DFT results

| crystal | symmetry | case | method | remark | result |
|---|---|---|---|---|---|
| FeMnAs | P-62m | (10-10)-oriented surface, film thickness 5.4 Å | DFT (PBEsol) | - | density of states within about 0.2 eV of the Fermi level 0.984 states/eV per atom; spin polarisation near the Fermi level -34.65 %; largest spin moment on one atom 3.308 μB |
| Ir3Cu2 | R-3m | (10-11) surface, 6.9 Å film | BEEF-vdW | - | density of states within about 0.2 eV of the Fermi level 1.128 states/eV per atom |
| FeSc4Te | C2/c | (001)-oriented surface, film thickness 10.1 Å | DFT-LDA | - | density of states within about 0.2 eV of the Fermi level 1.068 states/eV per atom |
| SnInCu2Pd2 | I4mm | (100)-oriented surface, film thickness 7.5 Å | vdW-DF2 | - | density of states within about 0.2 eV of the Fermi level 0.405 states/eV per atom |
| Ni7Zr2 | C2/m | (001)-oriented surface, film thickness 11.9 Å | r2SCAN meta-GGA | - | density of states within about 0.2 eV of the Fermi level 1.026 states/eV per atom |
| AlCu3Nb2 | P63/mmc | (10-10)-oriented surface, film thickness 12.8 Å | r2SCAN+D3(BJ) | - | density of states within about 0.2 eV of the Fermi level 0.741 states/eV per atom; largest spin moment on one atom 0.508 μB |
| U2N2Te | I4/mmm | (101) surface, 7.3 Å film | PBEsol+D3(BJ)-ATM | - | density of states within about 0.2 eV of the Fermi level 1.725 states/eV per atom; spin polarisation near the Fermi level 98.80 %; largest spin moment on one atom 1.516 μB |
| GaAg2SrS4 | I-42m | (100)-oriented surface, film thickness 10.1 Å | DFT (PBEsol) | doubtful: the cells may differ in a second way, such as a distortion that only some of them made, so their differences needn't come from the stated change | density of states within about 0.2 eV of the Fermi level 0.420 states/eV per atom |
| CrAl | P4/nmm | (001) surface, 11.6 Å film | DFT-LDA | - | density of states within about 0.2 eV of the Fermi level 0.509 states/eV per atom |
| Al4Ga2La | Cmmm | (100)-oriented surface, film thickness 10.6 Å | r2SCAN meta-GGA | - | density of states within about 0.2 eV of the Fermi level 0.412 states/eV per atom |
| ZnHf4Mg | P4/mmm | (101)-oriented surface, film thickness 12.2 Å | DFT (PBEsol) | - | density of states within about 0.2 eV of the Fermi level 0.886 states/eV per atom |
| Ga3PdLa3Ge2 | P-62m | (10-10)-oriented surface, film thickness 6.3 Å | HSE06 hybrid DFT | - | density of states within about 0.2 eV of the Fermi level 0.277 states/eV per atom |
| BaPdP | - | (11-20) film, about 8 Å thick (on the ordered crystal's own axes) | BEEF-vdW | - | density of states within about 0.2 eV of the Fermi level 0.757 states/eV per atom |
| AlOsMoLi | F-43m | (110)-oriented surface, film thickness 10.6 Å | r2SCAN meta-GGA | - | density of states within about 0.2 eV of the Fermi level 0.590 states/eV per atom |
| Rh2FeTi3 | P4/mmm | (110)-oriented surface, film thickness 6.2 Å | HSE06 hybrid DFT | doubtful | density of states within about 0.2 eV of the Fermi level 0.602 states/eV per atom |
| Sr3Au2Sn2 | C2/m | (001) surface, 15.1 Å film | HSE06 hybrid DFT | - | density of states within about 0.2 eV of the Fermi level 0.645 states/eV per atom |